crystal & space group & theory & remark & structural energy difference relative to the F-43m form [meV/atom] \\
\hline
AlAuHf & P63/mmc & AM05 & doubtful: it includes the strain energy of another functional's geometry & -54.34 \\
HfPtGe & P-62m & PET-MAD-S 1.6 (machine-learned potential) & - & 150.0 \\
AlAuTi & Immm & hybrid DFT (HSE06) & doubtful: it includes the strain energy of another functional's geometry & -19.78 \\
CuMgP & P4/nmm & TPSS & doubtful: it includes the strain energy of another functional's geometry & -107.3 \\
SnInCu & P4/nmm & hybrid DFT (HSE06) & doubtful: it includes the strain energy of another functional's geometry & 12.55 \\
CuGaAl & I4mm & hybrid DFT (HSE06) & doubtful: it includes the strain energy of another functional's geometry & 106.5 \\
ZrPdSn & P63mc & WC & doubtful: it includes the strain energy of another functional's geometry & 53.17 \\
AlCuNiZr & P-6m2 & SCAN & doubtful: it includes the strain energy of another functional's geometry & -13.59 \\
AgAuSn & I4mm & hybrid DFT (HSE06) & doubtful: it includes the strain energy of another functional's geometry & 10.67 \\
PtZrGe & P-6m2 & hybrid DFT (HSE06) & doubtful: it includes the strain energy of another functional's geometry & 121.0 \\